Calculated properties

| Crystal | Functional | Valence-band offset (YOF minus Si) [eV] | Conduction-band offset (YOF minus Si) [eV] |
|---|---|---|---|
| YOF (01-12)/Si (111) heterostructure, lattice match 2 | r²SCAN+rVV10 with HSE06 band edges | -3.42 | 2.12 |